Calculated properties

| compound | space group | functional | result |
|---|---|---|---|
| PtPd4Sc | No. 65 | DFT (r2SCAN) | mean Bader basin volume (Sc) 9.5 Å³; mean Bader basin volume (Pd) 16.0 Å³; mean Bader basin volume (Pt) 19.2 Å³ |
| Ga3Ta2Hf4C3 | No. 15 | DFT (r2SCAN) | states at the Fermi level per eV per atom of its element (Hf 5d) 0.43; states at the Fermi level per eV per atom of its element (Ta 5d) 0.52; states at the Fermi level per eV per atom of its element (Ga 4s) 0.014; states at the Fermi level per eV per atom of its element (Ga 4p) 0.13; states at the Fermi level per eV per atom of its element (C 2p) 0.036 |
| V6CuO15 | No. 1 | r²SCAN+U | elastic constant (C24) 19.6 GPa; elastic constant (C25) -4.7 GPa; elastic constant (C26) 6.4 GPa; elastic constant (C34) -3.7 GPa; elastic constant (C35) -2.0 GPa; elastic constant (C36) 3.4 GPa |
| MgMnRh2C | P4/mmm | DFT (r2SCAN) | states at the Fermi level per eV per atom of its element (Mn 3d) 0.45; states at the Fermi level per eV per atom of its element (Rh 4d) 0.54; states at the Fermi level per eV per atom of its element (C 2p) 0.17 |
| PuPoO4 | No. 141 | r²SCAN shifted to the HSE06 gap | refractive index at long wavelengths 2.43; electronic permittivity 5.89; refractive index at 589 nm 2.52; birefringence at long wavelengths 0.025; birefringence at 589 nm 0.027; Abbe number 18 |
| AuMgAs | No. 216 | DFT (r2SCAN) | electrons per atom (filled shells, Au 5d) 9.6; band centre from the Fermi level (filled shells, Au 5d) -5.92 eV; electrons per atom (filled shells, As 4s) 1.8; band centre from the Fermi level (filled shells, As 4s) -11.70 eV; electrons per atom (filled shells, As 4p) 4.3; band centre from the Fermi level (filled shells, As 4p) -3.97 eV |
| Al11Ga | No. 191 | DFT (r2SCAN) | volume 16.6 Å³/atom |
| NpTlO3 | No. 127 | DFT (r2SCAN) | energy above hull 43 meV/atom; cohesive energy 5.55 eV/atom; density 9.94 g/cm³; formation energy with spin-orbit coupling -2.548 eV/atom |
| AcTeCl | Pnma | hybrid DFT (HSE06) | calculated least direct gap 1.94 eV; calculated band gap with spin-orbit coupling 1.70 eV; calculated least direct gap with spin-orbit coupling 1.70 eV |
| InB3O6 | No. 72 | DFT (r2SCAN) | energy above hull 91 meV/atom; cohesive energy 6.13 eV/atom; density 4.37 g/cm³ |
| PtCs2Sb2 | No. 63 | r²SCAN+rVV10 | hole mass (along c) 1.0 m_e; hole mass (along a) 1.1 m_e; hole mass (along b) 6.9 m_e |
| Sc2Pd2Ga | C2/c | DFT (r2SCAN) | colour CIELAB (L*) 76; colour CIELAB (a*) 4; colour CIELAB (b*) 10; colour CIELAB (C*) 11 |
| C12H9N2O5PV | No. 11 | r²SCAN+rVV10 shifted to the HSE06 gap | refractive index at 589 nm (along b) 1.61; refractive index at 589 nm (at 40° from c) 2.01; refractive index at 589 nm (at 27° from a) 2.12 |
| Rh6Mg2N | No. 225 | DFT (r2SCAN) | reflectance (450 nm) 50 %; reflectance (550 nm) 58 %; reflectance (633 nm) 73 %; reflectance (650 nm) 75 % |
| Zn2Co7Sc3 | No. 166 | DFT (r2SCAN) | site moments (Zn) -0.05 μB |
| CsSn2As3O12 | No. 167 | DFT (r2SCAN) | bulk over shear modulus 2.28; longitudinal sound speed 5.83 km/s; transverse sound speed 3.07 km/s; mean sound speed 3.43 km/s; Debye temperature 410 K; minimum lattice thermal conductivity 1.1 W/(m K) |